Computed values

* diamond cubic Si (Fd-3m), S on Si's site next to interstitial Cl, charge +1: r2SCAN (remark: such values missed their lab check; one k-point can split like atoms by about 0.3 eV; the frozen core may make Si's shifts 10 to 20% too large) initial-state Si 2p binding-energy shift from the perfect crystal (mean over 2 atoms 2.4 Å from the defect's centre) 1.10 eV, initial-state Si 2p binding-energy shift from the perfect crystal (one atom 2.5 Å from the defect's centre) 1.06 eV, initial-state Si 2p binding-energy shift from the perfect crystal (one atom 3.3 Å from the defect's centre) 0.56 eV, initial-state Si 2p binding-energy shift from the perfect crystal (one atom 3.7 Å from the defect's centre) 0.46 eV, initial-state Si 2p binding-energy shift from the perfect crystal (mean over 2 atoms 3.8 Å from the defect's centre) 0.46 eV, initial-state Si 2p binding-energy shift from the perfect crystal (mean over 2 atoms 3.9 Å from the defect's centre, the lower in value of 2 sorts there) 0.20 eV